When Ga2Ir3Mg2 in No. 166 is calculated with r²SCAN, the Ir 5d orbital occupancy per atom is 8.3, the DOS-weighted average of E − E_F over occupied Ir 5d states is -2.41 eV, the Ga 4s orbital occupancy per atom is 1.2, the DOS-weighted average of E − E_F over occupied Ga 4s states is -7.08 eV, the Ga 4p orbital occupancy per atom is 2.4 and the DOS-weighted average of E − E_F over occupied Ga 4p states is -3.72 eV.

We ran r²SCAN on Al5Ru6Mo in No. 71 and found that its Mo 4d orbital occupancy per atom is 4.8, its DOS-weighted average of E − E_F over occupied Mo 4d states is -3.69 eV, its Ru 4d orbital occupancy per atom is 7.5, its DOS-weighted average of E − E_F over occupied Ru 4d states is -2.36 eV, its Al 3p orbital occupancy per atom is 2.0 and its DOS-weighted average of E − E_F over occupied Al 3p states is -3.71 eV.

When C10H14N2O5 in No. 1 is calculated with r²SCAN+rVV10, the N 2p orbital occupancy per atom is 3.5 and the mean energy of the filled nitrogen 2p states measured from the valence band edge is -5.89 eV.

We ran r²SCAN on Ba3Ir4Zn4 in I-43m and found that its Ba 5p orbital occupancy per atom is 6.0, its DOS-weighted average of E − E_F over occupied Ba 5p states is -13.40 eV, its Ir 5d orbital occupancy per atom is 8.5, its DOS-weighted average of E − E_F over occupied Ir 5d states is -2.06 eV, its Zn 3d orbital occupancy per atom is 10 and its DOS-weighted average of E − E_F over occupied Zn 3d states is -6.91 eV.

We ran r²SCAN on Fe7Mn in No. 229 and found that its Mn 3d orbital occupancy per atom is 5.8, its DOS-weighted average of E − E_F over occupied Mn 3d states is -2.09 eV, its Fe 3d orbital occupancy per atom is 6.7 and its DOS-weighted average of E − E_F over occupied Fe 3d states is -2.36 eV.

We ran r²SCAN on Ga9Co3Sm2 in No. 63 and found that its Ga 4p orbital occupancy per atom is 2.1 and its DOS-weighted average of E − E_F over occupied Ga 4p states is -3.58 eV.

We ran r²SCAN on Ni3Zn4 in R-3m and found that its Ni 3d orbital occupancy per atom is 9.1, its DOS-weighted average of E − E_F over occupied Ni 3d states is -1.70 eV, its Zn 3d orbital occupancy per atom is 10 and its DOS-weighted average of E − E_F over occupied Zn 3d states is -7.26 eV.

When SnInPt2 in No. 59 is calculated with r²SCAN, the Sn 5s orbital occupancy per atom is 1.5, the DOS-weighted average of E − E_F over occupied Sn 5s states is -7.69 eV, the Sn 5p orbital occupancy per atom is 2.4 and the DOS-weighted average of E − E_F over occupied Sn 5p states is -3.92 eV.

We ran r²SCAN on LaNiCuGaSn in P4/nmm and found that its Sn 5s orbital occupancy per atom is 1.4, its DOS-weighted average of E − E_F over occupied Sn 5s states is -7.83 eV, its Sn 5p orbital occupancy per atom is 2.8 and its DOS-weighted average of E − E_F over occupied Sn 5p states is -3.32 eV.

We ran r²SCAN+rVV10 on C30H26F8S2 in No. 2 and found that its C 2p orbital occupancy per atom is 2.7, its mean energy of the filled carbon 2p states measured from the valence band edge is -5.36 eV, its H 1s orbital occupancy per atom is 0.7, its mean energy of the filled hydrogen 1s states measured from the valence band edge is -5.00 eV, its S 3p orbital occupancy per atom is 3.8 and its mean energy of the filled sulfur 3p states measured from the valence band edge is -4.00 eV.

When V12Sn3Sb in Pmmm is calculated with r²SCAN, the Sb 5s orbital occupancy per atom is 1.5, the DOS-weighted average of E − E_F over occupied Sb 5s states is -10.93 eV, the Sb 5p orbital occupancy per atom is 3.7 and the DOS-weighted average of E − E_F over occupied Sb 5p states is -4.45 eV.

We ran r²SCAN+rVV10 on Bi2NiLa6 in No. 189 and found that its La 5d orbital occupancy per atom is 2.3, its DOS-weighted average of E − E_F over occupied La 5d states is -1.52 eV, its La 4f orbital occupancy per atom is 0.1, its DOS-weighted average of E − E_F over occupied La 4f states is -1.22 eV, its Ni 3d orbital occupancy per atom is 8.8 and its DOS-weighted average of E − E_F over occupied Ni 3d states is -1.93 eV.

We ran r²SCAN on Mo6W3V2Ta in No. 65 and found that its Mo 4d orbital occupancy per atom is 5.2 and its DOS-weighted average of E − E_F over occupied Mo 4d states is -2.65 eV.

When Rb2PaNpSe4 in P2/m is calculated with r²SCAN+rVV10, the Np 5f orbital occupancy per atom is 4.2, the DOS-weighted average of E − E_F over occupied Np 5f states is -1.37 eV, the Se 4p orbital occupancy per atom is 4.7 and the DOS-weighted average of E − E_F over occupied Se 4p states is -3.75 eV.

When Os2GdGeSi in No. 107 is calculated with r²SCAN, the Gd 5d orbital occupancy per atom is 2.1, the DOS-weighted average of E − E_F over occupied Gd 5d states is -2.91 eV, the Gd 4f orbital occupancy per atom is 7.1, the DOS-weighted average of E − E_F over occupied Gd 4f states is -5.20 eV, the Os 5d orbital occupancy per atom is 7.2 and the DOS-weighted average of E − E_F over occupied Os 5d states is -2.58 eV.

We ran r²SCAN+rVV10 on C14H12FNO2 in No. 7 and found that its N 2p orbital occupancy per atom is 3.6, its mean energy of the filled nitrogen 2p states measured from the valence band edge is -4.21 eV, its F 2p orbital occupancy per atom is 5.3 and its mean energy of the filled fluorine 2p states measured from the valence band edge is -6.24 eV.

When Sc8RhSn2 in Immm is calculated with r²SCAN, the Sc 3d orbital occupancy per atom is 1.9, the DOS-weighted average of E − E_F over occupied Sc 3d states is -1.56 eV, the Rh 4d orbital occupancy per atom is 8.3, the DOS-weighted average of E − E_F over occupied Rh 4d states is -3.25 eV, the Sn 5s orbital occupancy per atom is 1.4 and the DOS-weighted average of E − E_F over occupied Sn 5s states is -8.14 eV.

When CaRh6As4 in P-6m2 is calculated with r²SCAN, the Rh 4d orbital occupancy per atom is 8.3, the DOS-weighted average of E − E_F over occupied Rh 4d states is -2.92 eV, the As 4s orbital occupancy per atom is 1.6, the DOS-weighted average of E − E_F over occupied As 4s states is -12.46 eV, the As 4p orbital occupancy per atom is 3.5 and the DOS-weighted average of E − E_F over occupied As 4p states is -5.00 eV.

When AuLaBaSi3 in No. 69 is calculated with r²SCAN, the Au 5d orbital occupancy per atom is 9.6, the DOS-weighted average of E − E_F over occupied Au 5d states is -5.45 eV, the Si 3p orbital occupancy per atom is 3.1 and the DOS-weighted average of E − E_F over occupied Si 3p states is -3.30 eV.

We ran r²SCAN on Al2GaPd8 in No. 71 and found that its Pd 4d orbital occupancy per atom is 9.4, its DOS-weighted average of E − E_F over occupied Pd 4d states is -2.87 eV, its Ga 4s orbital occupancy per atom is 1.2, its DOS-weighted average of E − E_F over occupied Ga 4s states is -6.94 eV, its Ga 4p orbital occupancy per atom is 2.0 and its DOS-weighted average of E − E_F over occupied Ga 4p states is -3.93 eV.

When TeSe3O in No. 1 is calculated with r²SCAN+rVV10, the O 2p orbital occupancy per atom is 4.9 and the mean energy of the filled oxygen 2p states measured from the valence band edge is -3.58 eV.

We ran r²SCAN on Sn6Pd2Co in No. 14 and found that its Sn 5p orbital occupancy per atom is 2.5 and its DOS-weighted average of E − E_F over occupied Sn 5p states is -3.47 eV.

We ran r²SCAN+U on CrSr2SbO6 in No. 14 and found that its O 2p orbital occupancy per atom is 5.2 and its mean energy of the filled oxygen 2p states measured from the valence band edge is -2.84 eV.

When CuAg3Na3F8 in No. 12 is calculated with r²SCAN+U, the Ag 4d orbital occupancy per atom is 9.9, the mean energy of the filled silver 4d states measured from the valence band edge is -1.17 eV, the Cu 3d orbital occupancy per atom is 9.1, the mean energy of the filled copper 3d states measured from the valence band edge is -3.72 eV, the F 2p orbital occupancy per atom is 5.7 and the mean energy of the filled fluorine 2p states measured from the valence band edge is -3.63 eV.

When Sn2InKBr6 in No. 15 is calculated with r²SCAN+rVV10, the K 3p orbital occupancy per atom is 6.0, the mean energy of the filled potassium 3p states measured from the valence band edge is -13.13 eV, the In 5s orbital occupancy per atom is 1.9, the mean energy of the filled indium 5s states measured from the valence band edge is -2.45 eV, the In 5p orbital occupancy per atom is 0.8 and the Sn 5s orbital occupancy per atom is 1.9.

When Bi3Sr6Sb in No. 14 is calculated with r²SCAN+rVV10, the Bi 6s orbital occupancy per atom is 1.8, the mean energy of the filled bismuth 6s states measured from the valence band edge is -9.49 eV, the Bi 6p orbital occupancy per atom is 4.9, the mean energy of the filled bismuth 6p states measured from the valence band edge is -0.87 eV, the Sb 5s orbital occupancy per atom is 1.8 and the mean energy of the filled antimony 5s states measured from the valence band edge is -8.04 eV.

We ran r²SCAN on Ti8ON4 in P-4m2 and found that its Ti 3d orbital occupancy per atom is 2.7, its DOS-weighted average of E − E_F over occupied Ti 3d states is -2.51 eV, its O 2p orbital occupancy per atom is 4.9, its DOS-weighted average of E − E_F over occupied O 2p states is -7.64 eV, its N 2p orbital occupancy per atom is 4.2 and its DOS-weighted average of E − E_F over occupied N 2p states is -5.54 eV.

When InBe2KF8 in No. 12 is calculated with r²SCAN, the K 3p orbital occupancy per atom is 6.0, the mean energy of the filled potassium 3p states measured from the valence band edge is -9.11 eV, the In 5s orbital occupancy per atom is 0.4, the mean energy of the filled indium 5s states measured from the valence band edge is -5.40 eV, the In 5p orbital occupancy per atom is 0.5 and the mean energy of the filled indium 5p states measured from the valence band edge is -3.69 eV.

We ran r²SCAN+rVV10 on C13H16FN5O2S2 in No. 2 and found that its C 2p orbital occupancy per atom is 2.8, its mean energy of the filled carbon 2p states measured from the valence band edge is -5.19 eV, its H 1s orbital occupancy per atom is 0.7, its mean energy of the filled hydrogen 1s states measured from the valence band edge is -5.66 eV, its O 2p orbital occupancy per atom is 4.8 and its mean energy of the filled oxygen 2p states measured from the valence band edge is -3.58 eV.

When Al2InAg6 in No. 15 is calculated with r²SCAN, the Al 3p orbital occupancy per atom is 2.5 and the DOS-weighted average of E − E_F over occupied Al 3p states is -3.80 eV.

When Ga2Au3Cs in No. 62 is calculated with r²SCAN, the Ga 4p orbital occupancy per atom is 2.4 and the DOS-weighted average of E − E_F over occupied Ga 4p states is -3.75 eV.

When AlVO4 in I-4 is calculated with r²SCAN, the Al 3p orbital occupancy per atom is 0.6, the mean energy of the filled aluminum 3p states measured from the valence band edge is -3.05 eV, the V 3d orbital occupancy per atom is 2.9, the mean energy of the filled vanadium 3d states measured from the valence band edge is -3.20 eV, the O 2p orbital occupancy per atom is 4.9 and the mean energy of the filled oxygen 2p states measured from the valence band edge is -2.07 eV.